- MgZnSe₂ (Cm): r²SCAN+rVV10 electrons per atom (filled shells, Zn 3d) 10, band centre from the valence band top (filled shells, Zn 3d) -5.98 eV, electrons per atom (filled shells, Se 4p) 5.3, band centre from the valence band top (filled shells, Se 4p) -1.90 eV
- Sn₄Se₃S₂ (C2/m): r²SCAN+rVV10 electrons per atom (filled shells, Sn 5s) 1.7, band centre from the Fermi level (filled shells, Sn 5s) -6.20 eV, electrons per atom (filled shells, Sn 5p) 1.8, electrons per atom (filled shells, Se 4p) 4.5, band centre from the Fermi level (filled shells, Se 4p) -3.27 eV, electrons per atom (filled shells, S 3p) 4.6
- C₁₂H₁₄N₂OS (P1̄): r²SCAN+rVV10 electrons per atom (filled shells, C 2p) 2.7, band centre from the valence band top (filled shells, C 2p) -5.03 eV, electrons per atom (filled shells, H 1s) 0.6, band centre from the valence band top (filled shells, H 1s) -5.43 eV, electrons per atom (filled shells, O 2p) 4.6, band centre from the valence band top (filled shells, O 2p) -4.02 eV
- Ca₃FeAlSi₃O₁₂ (Ia3̄): r²SCAN+U electrons per atom (filled shells, Fe 3d) 5.6, band centre from the valence band top (filled shells, Fe 3d) -5.47 eV, electrons per atom (filled shells, Al 3p) 0.7, band centre from the valence band top (filled shells, Al 3p) -4.38 eV, electrons per atom (filled shells, Si 3p) 0.9, band centre from the valence band top (filled shells, Si 3p) -4.13 eV
- Cs4Rb3KBr8 (R-3m): r²SCAN+rVV10 electrons per atom (filled shells, Br 4p) 5.8, band centre from the valence band top (filled shells, Br 4p) -0.34 eV
- Sc₃Co₈Zn (R3m): DFT (r2SCAN) electrons per atom (filled shells, Sc 3d) 2.0, band centre from the Fermi level (filled shells, Sc 3d) -2.31 eV, electrons per atom (filled shells, Co 3d) 7.8, band centre from the Fermi level (filled shells, Co 3d) -2.65 eV, electrons per atom (filled shells, Zn 3d) 10, band centre from the Fermi level (filled shells, Zn 3d) -7.38 eV
- NdMg₅Ni (Cmcm): DFT (r2SCAN) electrons per atom (filled shells, Nd 5d) 3.1, band centre from the Fermi level (filled shells, Nd 5d) -1.67 eV, electrons per atom (filled shells, Ni 3d) 9.0, band centre from the Fermi level (filled shells, Ni 3d) -1.57 eV
- PtSn4-type IrSn₄: DFT (r2SCAN) electrons per atom (filled shells, Ir 5d) 8.2, band centre from the Fermi level (filled shells, Ir 5d) -2.86 eV, electrons per atom (filled shells, Sn 5s) 1.5, band centre from the Fermi level (filled shells, Sn 5s) -7.07 eV, electrons per atom (filled shells, Sn 5p) 2.4, band centre from the Fermi level (filled shells, Sn 5p) -3.43 eV
- Ba₃InB₉O₁₈ (P6₃/m): DFT (r2SCAN) electrons per atom (filled shells, B 2p) 1.1, band centre from the valence band top (filled shells, B 2p) -4.88 eV, electrons per atom (filled shells, O 2p) 5.0, band centre from the valence band top (filled shells, O 2p) -2.80 eV
- HfNH (F4̄3m): DFT (r2SCAN) electrons per atom (filled shells, Hf 5d) 2.2, band centre from the valence band top (filled shells, Hf 5d) -3.87 eV, electrons per atom (filled shells, N 2p) 4.2, band centre from the valence band top (filled shells, N 2p) -3.00 eV, electrons per atom (filled shells, H 1s) 1.2, band centre from the valence band top (filled shells, H 1s) -4.20 eV
- Cs2ThW3O12 (R-3m): DFT (r2SCAN) electrons per atom (filled shells, Cs 5p) 6.0, band centre from the valence band top (filled shells, Cs 5p) -6.81 eV, electrons per atom (filled shells, Th 6d) 1.4, band centre from the valence band top (filled shells, Th 6d) -2.86 eV, electrons per atom (filled shells, Th 5f) 0.7, band centre from the valence band top (filled shells, Th 5f) -1.73 eV
- ScFe₃Ge₂ (P6₃/mmc): DFT (r2SCAN) electrons per atom (filled shells, Sc 3d) 2.0, band centre from the Fermi level (filled shells, Sc 3d) -2.09 eV, electrons per atom (filled shells, Fe 3d) 6.8, band centre from the Fermi level (filled shells, Fe 3d) -2.68 eV, electrons per atom (filled shells, Ge 4s) 1.5, band centre from the Fermi level (filled shells, Ge 4s) -9.53 eV
- PrOs₂Si₂ (I4/mmm): DFT (r2SCAN) electrons per atom (filled shells, Pr 5d) 2.2, band centre from the Fermi level (filled shells, Pr 5d) -2.83 eV, electrons per atom (filled shells, Os 5d) 7.2, band centre from the Fermi level (filled shells, Os 5d) -2.63 eV, electrons per atom (filled shells, Si 3p) 2.8, band centre from the Fermi level (filled shells, Si 3p) -3.78 eV
- SrPd₄SnAs₂ (P4/mmm): DFT (r2SCAN) electrons per atom (filled shells, As 4s) 1.7, band centre from the Fermi level (filled shells, As 4s) -11.66 eV, electrons per atom (filled shells, As 4p) 3.8, band centre from the Fermi level (filled shells, As 4p) -3.87 eV
- CaScAl₄ (F4̄3m): DFT (r2SCAN) electrons per atom (filled shells, Sc 3d) 1.9, band centre from the Fermi level (filled shells, Sc 3d) -1.40 eV, electrons per atom (filled shells, Al 3p) 2.5, band centre from the Fermi level (filled shells, Al 3p) -3.16 eV
- CuGaP₂Cl₄ (Ccce): r²SCAN+rVV10 electrons per atom (filled shells, Cl 3p) 5.4, band centre from the valence band top (filled shells, Cl 3p) -2.79 eV
- SrLaPd10 (Pmmm): DFT (r2SCAN) electrons per atom (filled shells, La 5d) 1.8, band centre from the Fermi level (filled shells, La 5d) -2.70 eV, electrons per atom (filled shells, La 4f) 0.2, band centre from the Fermi level (filled shells, La 4f) -2.04 eV, electrons per atom (filled shells, Pd 4d) 9.3, band centre from the Fermi level (filled shells, Pd 4d) -2.55 eV
- V₂Mo₆Al (C2/m): DFT (r2SCAN) electrons per atom (filled shells, V 3d) 3.8, band centre from the Fermi level (filled shells, V 3d) -1.62 eV, electrons per atom (filled shells, Mo 4d) 5.3, band centre from the Fermi level (filled shells, Mo 4d) -2.53 eV, electrons per atom (filled shells, Al 3p) 2.3, band centre from the Fermi level (filled shells, Al 3p) -3.05 eV
- BaEuZnTe₃ (Cmcm): r²SCAN+rVV10 electrons per atom (filled shells, Ba 5p) 6.0, band centre from the Fermi level (filled shells, Ba 5p) -14.69 eV, electrons per atom (filled shells, Eu 5d) 1.6, electrons per atom (filled shells, Eu 4f) 6.9, band centre from the Fermi level (filled shells, Eu 4f) -0.16 eV, electrons per atom (filled shells, Zn 3d) 10
- Tl2PaF7 (C2/c): DFT (r2SCAN) electrons per atom (filled shells, Tl 6s) 1.9, band centre from the valence band top (filled shells, Tl 6s) -1.38 eV, electrons per atom (filled shells, Tl 6p) 0.4, band centre from the valence band top (filled shells, Tl 6p) -3.04 eV, electrons per atom (filled shells, Pa 6d) 1.3, band centre from the valence band top (filled shells, Pa 6d) -4.07 eV
- Ca₂IrGe₂ (P4/mbm): DFT (r2SCAN) electrons per atom (filled shells, Ir 5d) 8.3, band centre from the Fermi level (filled shells, Ir 5d) -2.23 eV, electrons per atom (filled shells, Ge 4s) 1.5, band centre from the Fermi level (filled shells, Ge 4s) -8.55 eV, electrons per atom (filled shells, Ge 4p) 3.4, band centre from the Fermi level (filled shells, Ge 4p) -2.54 eV
- Ag₉InGa₂ (P4/mmm): DFT (r2SCAN) electrons per atom (filled shells, Ga 4s) 1.5, band centre from the Fermi level (filled shells, Ga 4s) -6.37 eV, electrons per atom (filled shells, Ga 4p) 2.5, band centre from the Fermi level (filled shells, Ga 4p) -3.34 eV
- barium cobalt niobate (Ba₃CoNb₂O₉) (P3̄m1): r²SCAN+U electrons per atom (filled shells, Ba 5p) 5.9, band centre from the valence band top (filled shells, Ba 5p) -10.84 eV, electrons per atom (filled shells, Co 3d) 7.2, band centre from the valence band top (filled shells, Co 3d) -2.48 eV, electrons per atom (filled shells, Nb 4d) 2.6, band centre from the valence band top (filled shells, Nb 4d) -3.83 eV
- Cu3Cr2O8 (P-1): r²SCAN+U electrons per atom (filled shells, Cu 3d) 9.2, band centre from the valence band top (filled shells, Cu 3d) -4.36 eV, electrons per atom (filled shells, Cr 3d) 3.9, band centre from the valence band top (filled shells, Cr 3d) -5.02 eV, electrons per atom (filled shells, O 2p) 4.9, band centre from the valence band top (filled shells, O 2p) -4.50 eV
- Tl₄Bi₃InS₈ (R3̄m): r²SCAN+rVV10 electrons per atom (filled shells, Tl 6s) 1.9, band centre from the valence band top (filled shells, Tl 6s) -4.81 eV, electrons per atom (filled shells, Tl 6p) 1.0, electrons per atom (filled shells, Bi 6s) 2.0, band centre from the valence band top (filled shells, Bi 6s) -10.33 eV, electrons per atom (filled shells, Bi 6p) 2.2
- La₆Pt₃Ge (P2₁/m): DFT (r2SCAN) electrons per atom (filled shells, Ge 4s) 1.4, band centre from the Fermi level (filled shells, Ge 4s) -7.82 eV, electrons per atom (filled shells, Ge 4p) 3.0, band centre from the Fermi level (filled shells, Ge 4p) -1.57 eV
- YbNi₂F₈ (C2): r²SCAN+U electrons per atom (filled shells, Yb 5d) 0.9, band centre from the valence band top (filled shells, Yb 5d) -3.72 eV, electrons per atom (filled shells, Yb 4f) 13, band centre from the valence band top (filled shells, Yb 4f) -1.11 eV, electrons per atom (filled shells, Ni 3d) 8.0, band centre from the valence band top (filled shells, Ni 3d) -2.80 eV
- Hf₄Zn₂Al₅ (P2/m): DFT (r2SCAN) electrons per atom (filled shells, Hf 5d) 3.4, band centre from the Fermi level (filled shells, Hf 5d) -2.04 eV, electrons per atom (filled shells, Zn 3d) 9.9, band centre from the Fermi level (filled shells, Zn 3d) -7.53 eV, electrons per atom (filled shells, Al 3p) 2.3, band centre from the Fermi level (filled shells, Al 3p) -3.07 eV
- BaAcAlSe₄ (P2₁/m): r²SCAN+rVV10 electrons per atom (filled shells, Ba 5p) 6.0, band centre from the valence band top (filled shells, Ba 5p) -12.90 eV, electrons per atom (filled shells, Al 3p) 1.8, electrons per atom (filled shells, Ac 6d) 1.8, electrons per atom (filled shells, Ac 5f) 0.4, band centre from the valence band top (filled shells, Ac 5f) -2.26 eV
- LuInBr₆ (C2): r²SCAN+rVV10 electrons per atom (filled shells, Br 4p) 5.3, band centre from the valence band top (filled shells, Br 4p) -1.38 eV
- Rb₂U₃NpO₁₂ (C2/m): r²SCAN+U electrons per atom (filled shells, Np 6d) 1.5, band centre from the valence band top (filled shells, Np 6d) -4.17 eV, electrons per atom (filled shells, Np 5f) 3.6, band centre from the valence band top (filled shells, Np 5f) -1.80 eV, electrons per atom (filled shells, O 2p) 4.5, band centre from the valence band top (filled shells, O 2p) -3.06 eV
- C₉H₁₂N₄S (P1̄): r²SCAN+rVV10 electrons per atom (filled shells, C 2p) 2.7, band centre from the valence band top (filled shells, C 2p) -5.55 eV, electrons per atom (filled shells, H 1s) 0.6, band centre from the valence band top (filled shells, H 1s) -6.07 eV, electrons per atom (filled shells, N 2p) 3.3, band centre from the valence band top (filled shells, N 2p) -4.99 eV